DFT results

| Compound | Case | Functional | Remark | Result |
|---|---|---|---|---|
| (0001) slab in vacuum with 6 cation layers cleaved from bulk wurtzite GaN (space group P6_3mc) | 2 by 2 cell, the positive face taking up 1 Cl⁻ and the negative face the same number of H⁺ for every 35 Å² | r²SCAN+rVV10 | not checked against measurements; without spin, though a triplet is lower in r2SCAN+rVV10; it may have no barrier to the lower form; only metastable | mean metal–ligand bond distance ⟨d⟩ in metal layer 1 numbered from the positive polar face 1.959 Å; mean metal–ligand bond distance ⟨d⟩ in metal layer 2 numbered from the positive polar face 1.944 Å; mean metal–ligand bond distance ⟨d⟩ in metal layer 3 numbered from the positive polar face 1.941 Å; mean metal–ligand bond distance ⟨d⟩ in metal layer 4 numbered from the positive polar face 1.941 Å; mean metal–ligand bond distance ⟨d⟩ in metal layer 5 numbered from the positive polar face 1.938 Å; mean metal–ligand bond distance ⟨d⟩ in metal layer 6 numbered from the positive polar face 1.911 Å |
| (0001) slab in vacuum with 6 cation layers cleaved from bulk wurtzite ZnO (space group P6_3mc) | 2 by 2 cell, the positive face taking up 3 F⁻ and the negative face the same number of H⁺ for every 36 Å² | r²SCAN+rVV10 | not checked against measurements | mean metal–ligand bond distance ⟨d⟩ in metal layer 1 numbered from the positive polar face 2.066 Å; mean metal–ligand bond distance ⟨d⟩ in metal layer 2 numbered from the positive polar face 1.974 Å; mean metal–ligand bond distance ⟨d⟩ in metal layer 3 numbered from the positive polar face 1.975 Å; mean metal–ligand bond distance ⟨d⟩ in metal layer 4 numbered from the positive polar face 1.975 Å; mean metal–ligand bond distance ⟨d⟩ in metal layer 5 numbered from the positive polar face 1.978 Å; mean metal–ligand bond distance ⟨d⟩ in metal layer 6 numbered from the positive polar face 1.970 Å |
| unsupported 8-cation-layer Hf0.5Zr0.5O2 (201) slab cleaved from the antipolar Pbca phase | Miller indices referred to a 10.0 × 5.2 × 5.1 Å cell, alternating Hf and Zr planes, 6 H2O adsorbed per 75 Å² cell on each surface | r²SCAN+rVV10 | not checked against measurements; some molecules are loosely bound and turn easily; sensitive to the arrangement of H | average bond distance in metal layer 1 counting from the face with the higher vacuum energy 2.116 Å; average bond distance in metal layer 2 counting from the face with the higher vacuum energy 2.140 Å; average bond distance in metal layer 3 counting from the face with the higher vacuum energy 2.141 Å; average bond distance in metal layer 4 counting from the face with the higher vacuum energy 2.141 Å; average bond distance in metal layer 5 counting from the face with the higher vacuum energy 2.141 Å; average bond distance in metal layer 6 counting from the face with the higher vacuum energy 2.141 Å |
| substrate-free ZrO2 film 6 cation layers thick, cut parallel to the (110) plane of the non-polar Pbcn crystal | clean slab with symmetry constraints, indexed to a 5.0 × 5.6 × 5.2 Å bulk cell | r²SCAN+rVV10 | not checked against measurements; the Pbcn crystal isn't quite a minimum; keeps its phase only while its symmetry is held | ⟨d_bond⟩ in cation layer 1 from the surface (both faces averaged) 2.071 Å; ⟨d_bond⟩ in cation layer 2 from the surface (both faces averaged) 2.095 Å; ⟨d_bond⟩ in cation layer 3 from the surface (both faces averaged) 2.096 Å |